| Crystal | Theory | Remark | Result | observed |
|---|---|---|---|---|
| junction between SrxPb1−xHfO3 (x = 0.5) and PbTiO3, pseudomorphic on PrScO3(001) | a dielectric-dependent hybrid with spin–orbit coupling | this method failed a lab check: barrier for electrons | conduction band discontinuity ΔE_c (positive if higher in PbTiO3) -1.56 eV | - |
| junction between SrxCa1−xSnO3 (x = 0.5) and KTaO3, pseudomorphic on Sr0.5Ca0.5SnO3(001) | a dielectric-dependent hybrid with spin–orbit coupling | this method failed a lab check: barrier for electrons | conduction band discontinuity ΔE_c (positive if higher in KTaO3) -0.360 eV | - |
| junction between Ge and Si1−xGex (x = 0.9375), pseudomorphic on Si0.25Ge0.75(110) | HSE06 with spin–orbit coupling | - | conduction band discontinuity ΔE_c (positive if higher in Si0.0625Ge0.9375) 0.0200 eV; valence band discontinuity ΔE_v (positive if higher in Ge) 0.0629 eV; theoretical energy gap of Ge 0.646 eV; theoretical energy gap of Si0.0625Ge0.9375 0.729 eV | - |
| junction between InP and AlP1−xSbx (x = 0.625), pseudomorphic on InP(001) | HSE06 with spin–orbit coupling | - | conduction band discontinuity ΔE_c (positive if higher in AlP0.375Sb0.625) 0.484 eV; valence band discontinuity ΔE_v (positive if higher in InP) -0.485 eV; theoretical energy gap of InP 1.38 eV; theoretical energy gap of AlP0.375Sb0.625 1.38 eV | - |
| junction between CdxMg1−xTe (x = 0.9375) and CdxMg1−xTe (x = 0.25), pseudomorphic on Cd0.9375Mg0.0625Te(110) | HSE06 with spin–orbit coupling | - | conduction band discontinuity ΔE_c (positive if higher in Cd0.25Mg0.75Te) 0.598 eV; valence band discontinuity ΔE_v (positive if higher in Cd0.9375Mg0.0625Te) 0.447 eV; theoretical energy gap of Cd0.9375Mg0.0625Te 1.36 eV; theoretical energy gap of Cd0.25Mg0.75Te 2.41 eV | - |
| junction between InAs and In0.375Al0.625As0.5625P0.4375, pseudomorphic on InP(001) | HSE06 with spin–orbit coupling | - | conduction band discontinuity ΔE_c (positive if higher in In0.375Al0.625As0.5625P0.4375) 0.910 eV; valence band discontinuity ΔE_v (positive if higher in InAs) 0.518 eV; theoretical energy gap of InAs 0.319 eV; theoretical energy gap of In0.375Al0.625As0.5625P0.4375 1.75 eV | - |
| Al0.3125Ga0.6875N/AlN on AlN(0001) | HSE06 with spin–orbit coupling | - | conduction band discontinuity ΔE_c (positive if higher in AlN) 1.06 eV; theoretical energy gap of Al0.3125Ga0.6875N 3.97 eV; theoretical energy gap of AlN 5.64 eV | - |
| junction between InxGa1−xP (x = 0.5) and In0.5Al0.5As0.8125P0.1875, pseudomorphic on GaAs(001) | HSE06 with spin–orbit coupling | - | conduction band discontinuity ΔE_c (positive if higher in In0.5Al0.5As0.8125P0.1875) 0.0148 eV; valence band discontinuity ΔE_v (positive if higher in In0.5Ga0.5P) -0.269 eV; theoretical energy gap of In0.5Ga0.5P 1.94 eV; theoretical energy gap of In0.5Al0.5As0.8125P0.1875 1.69 eV | - |
| junction between In0.75Al0.25As0.3125P0.125Sb0.5625 and Hg0.3125Cd0.4375Mg0.25Te, pseudomorphic on MgSe0.1875Te0.8125(110) | HSE06 with spin–orbit coupling | this method failed a lab check: barrier for electrons | conduction band discontinuity ΔE_c (positive if higher in Hg0.3125Cd0.4375Mg0.25Te) 0.495 eV | - |
| junction between InxGa1−xSb (x = 0.5) and InxAl1−xSb (x = 0.5), pseudomorphic on In0.375Al0.625Sb(110) | HSE06 with spin–orbit coupling | - | conduction band discontinuity ΔE_c (positive if higher in In0.5Al0.5Sb) 0.579 eV; valence band discontinuity ΔE_v (positive if higher in In0.5Ga0.5Sb) 0.201 eV; theoretical energy gap of In0.5Ga0.5Sb 0.256 eV; theoretical energy gap of In0.5Al0.5Sb 1.04 eV | - |
| junction between InxGa1−xAs (x = 0.375) and InxAl1−xAs (x = 0.375), pseudomorphic on In0.375Ga0.625As(001) | HSE06 with spin–orbit coupling | - | conduction band discontinuity ΔE_c (positive if higher in In0.375Al0.625As) 0.664 eV; valence band discontinuity ΔE_v (positive if higher in In0.375Ga0.625As) 0.324 eV; theoretical energy gap of In0.375Ga0.625As 0.743 eV; theoretical energy gap of In0.375Al0.625As 1.73 eV | - |
| junction between β-(InxGa1−x)2O3 (x = 0.125) and β-Al0.25In0.25Ga1.5O3, pseudomorphic on β-Al0.25In0.25Ga1.5O3(−201) | a dielectric-dependent hybrid with spin–orbit coupling | - | conduction band discontinuity ΔE_c (positive if higher in β-Al0.25In0.25Ga1.5O3) 0.148 eV; theoretical energy gap of β-In0.25Ga1.75O3 4.80 eV; theoretical energy gap of β-Al0.25In0.25Ga1.5O3 4.95 eV | - |
| junction between Si1−xGex (x = 0.5) and Ge, pseudomorphic on Ge(001) | HSE06 with spin–orbit coupling | - | conduction band discontinuity ΔE_c (positive if higher in Ge) 0.338 eV; valence band discontinuity ΔE_v (positive if higher in Si0.5Ge0.5) -0.290 eV; theoretical energy gap of Si0.5Ge0.5 0.668 eV; theoretical energy gap of Ge 0.716 eV | - |
| junction between ZnS0.25Se0.375Te0.375 and InP, pseudomorphic on InP(110) | HSE06 with spin–orbit coupling | this method failed a lab check: barrier for electrons | conduction band discontinuity ΔE_c (positive if higher in InP) -0.287 eV | - |
| junction between GaAs and AlAs, pseudomorphic on GaAs0.7P0.3(110) | HSE06 with spin–orbit coupling | - | conduction band discontinuity ΔE_c (positive if higher in AlAs) -0.154 eV; valence band discontinuity ΔE_v (positive if higher in GaAs) 0.586 eV; theoretical energy gap of GaAs 1.39 eV; theoretical energy gap of AlAs 1.82 eV | the interface of AlAs with GaAs: valence band offset 0.53 eV (GaAs's edge is the higher, difference of averaged experimental offsets); the interface of GaAs with AlAs: conduction band offset 0.29 eV (AlAs's edge is the higher, 300 K) |
| In0.375Al0.625As0.375P0.625/AlAs0.5P0.5 on In0.375Al0.625As0.375P0.625(110) | HSE06 with spin–orbit coupling | - | conduction band discontinuity ΔE_c (positive if higher in AlAs0.5P0.5) -0.185 eV; valence band discontinuity ΔE_v (positive if higher in In0.375Al0.625As0.375P0.625) 0.0735 eV; theoretical energy gap of In0.375Al0.625As0.375P0.625 2.06 eV; theoretical energy gap of AlAs0.5P0.5 1.95 eV | - |
| junction between InxAl1−xAs (x = 0.75) and In0.875Al0.125As0.375P0.625, pseudomorphic on InP(110) | HSE06 with spin–orbit coupling | - | conduction band discontinuity ΔE_c (positive if higher in In0.875Al0.125As0.375P0.625) 0.0691 eV; valence band discontinuity ΔE_v (positive if higher in In0.75Al0.25As) 0.258 eV; theoretical energy gap of In0.75Al0.25As 0.900 eV; theoretical energy gap of In0.875Al0.125As0.375P0.625 1.23 eV | - |
| junction between La0.5Y0.5Al0.5In0.5O3 and BaxSr1−xTiO3 (x = 0.5), pseudomorphic on NdGaO3(001) | a dielectric-dependent hybrid with spin–orbit coupling | this method failed a lab check: barrier for electrons | conduction band discontinuity ΔE_c (positive if higher in Ba0.5Sr0.5TiO3) -2.63 eV | - |
| junction between Si1−xGex (x = 0.1875) and Ge, pseudomorphic on Ge(001) | HSE06 with spin–orbit coupling | - | conduction band discontinuity ΔE_c (positive if higher in Ge) 0.628 eV; valence band discontinuity ΔE_v (positive if higher in Si0.8125Ge0.1875) -0.426 eV; theoretical energy gap of Si0.8125Ge0.1875 0.513 eV; theoretical energy gap of Ge 0.716 eV | - |
| junction between In0.25Al0.1875Ga0.5625As and AlxGa1−xAs (x = 0.625), pseudomorphic on GaAs(001) | HSE06 with spin–orbit coupling | - | conduction band discontinuity ΔE_c (positive if higher in Al0.625Ga0.375As) 0.343 eV; valence band discontinuity ΔE_v (positive if higher in In0.25Al0.1875Ga0.5625As) 0.348 eV; theoretical energy gap of In0.25Al0.1875Ga0.5625As 1.26 eV; theoretical energy gap of Al0.625Ga0.375As 1.95 eV | - |
| In0.3125Ga0.6875As0.875Sb0.125/In0.3125Ga0.6875As on In0.3125Ga0.6875As(001) | HSE06 with spin–orbit coupling | - | conduction band discontinuity ΔE_c (positive if higher in In0.3125Ga0.6875As) -0.0480 eV; valence band discontinuity ΔE_v (positive if higher in In0.3125Ga0.6875As0.875Sb0.125) 0.208 eV; theoretical energy gap of In0.3125Ga0.6875As0.875Sb0.125 0.633 eV; theoretical energy gap of In0.3125Ga0.6875As 0.793 eV | - |
| junction between HgxCd1−xS (x = 0.125) and ZnSe1−xTex (x = 0.375), pseudomorphic on InP(001) | HSE06 with spin–orbit coupling | - | conduction band discontinuity ΔE_c (positive if higher in ZnSe0.625Te0.375) 0.950 eV; valence band discontinuity ΔE_v (positive if higher in Hg0.125Cd0.875S) -0.947 eV; theoretical energy gap of Hg0.125Cd0.875S 1.84 eV; theoretical energy gap of ZnSe0.625Te0.375 1.84 eV | - |
| In0.25Al0.25Ga0.5As/Zn0.125Mg0.875S0.0625Se0.9375 on In0.25Ga0.75As(110) | HSE06 with spin–orbit coupling | this method failed a lab check: barrier for electrons | conduction band discontinuity ΔE_c (positive if higher in Zn0.125Mg0.875S0.0625Se0.9375) 0.362 eV | - |
| GaAs/MgS0.6875Se0.3125 on GaAs(110) | HSE06 with spin–orbit coupling | this method failed a lab check: barrier for electrons | conduction band discontinuity ΔE_c (positive if higher in MgS0.6875Se0.3125) 0.444 eV | - |
| junction between InxGa1−xAs (x = 0.6875) and InxAl1−xAs (x = 0.6875), pseudomorphic on GaSb(001) | HSE06 with spin–orbit coupling | - | conduction band discontinuity ΔE_c (positive if higher in In0.6875Al0.3125As) 0.386 eV; valence band discontinuity ΔE_v (positive if higher in In0.6875Ga0.3125As) 0.155 eV; theoretical energy gap of In0.6875Ga0.3125As 0.163 eV; theoretical energy gap of In0.6875Al0.3125As 0.704 eV | - |
| junction between AlxGa1−xSb (x = 0.125) and AlxGa1−xSb (x = 0.25), pseudomorphic on In0.0625Al0.9375Sb(001) | HSE06 with spin–orbit coupling | - | conduction band discontinuity ΔE_c (positive if higher in Al0.25Ga0.75Sb) 0.112 eV; valence band discontinuity ΔE_v (positive if higher in Al0.125Ga0.875Sb) 0.0630 eV; theoretical energy gap of Al0.125Ga0.875Sb 0.557 eV; theoretical energy gap of Al0.25Ga0.75Sb 0.733 eV | - |
| junction between SrxCa1−xTiO3 (x = 0.5) and NaNbO3, pseudomorphic on AgNbO3(001) | a dielectric-dependent hybrid with spin–orbit coupling | this method failed a lab check: barrier for electrons | conduction band discontinuity ΔE_c (positive if higher in NaNbO3) -0.474 eV | - |
| junction between AlxGa1−xSb (x = 0.25) and AlxGa1−xSb (x = 0.875), pseudomorphic on Al0.875Ga0.125Sb(001) | HSE06 with spin–orbit coupling | - | conduction band discontinuity ΔE_c (positive if higher in Al0.875Ga0.125Sb) 0.358 eV; valence band discontinuity ΔE_v (positive if higher in Al0.25Ga0.75Sb) 0.318 eV; theoretical energy gap of Al0.25Ga0.75Sb 0.793 eV; theoretical energy gap of Al0.875Ga0.125Sb 1.47 eV | - |
| Si/Si0.875Sn0.125 on Si0.6875Ge0.3125(001) | HSE06 with spin–orbit coupling | - | conduction band discontinuity ΔE_c (positive if higher in Si0.875Sn0.125) 0.164 eV; valence band discontinuity ΔE_v (positive if higher in Si) -0.330 eV; theoretical energy gap of Si 0.918 eV; theoretical energy gap of Si0.875Sn0.125 0.752 eV | - |
| junction between AlxGa1−xSb (x = 0.5625) and AlxGa1−xSb (x = 0.4375), pseudomorphic on GaSb(001) | HSE06 with spin–orbit coupling | - | conduction band discontinuity ΔE_c (positive if higher in Al0.4375Ga0.5625Sb) -0.0560 eV; valence band discontinuity ΔE_v (positive if higher in Al0.5625Ga0.4375Sb) -0.0566 eV; theoretical energy gap of Al0.5625Ga0.4375Sb 1.23 eV; theoretical energy gap of Al0.4375Ga0.5625Sb 1.12 eV | - |
| junction between PbHfxSn1−xO3 (x = 0.25) and BaZrO3, pseudomorphic on PbHf0.25Sn0.75O3(001) | a dielectric-dependent hybrid with spin–orbit coupling | this method failed a lab check: barrier for electrons | conduction band discontinuity ΔE_c (positive if higher in BaZrO3) 0.620 eV | - |
| junction between GaSb and InxGa1−xSb (x = 0.4375), pseudomorphic on In0.0625Ga0.9375Sb(001) | HSE06 with spin–orbit coupling | - | conduction band discontinuity ΔE_c (positive if higher in In0.4375Ga0.5625Sb) -0.115 eV; valence band discontinuity ΔE_v (positive if higher in GaSb) -0.108 eV; theoretical energy gap of GaSb 0.538 eV; theoretical energy gap of In0.4375Ga0.5625Sb 0.314 eV | - |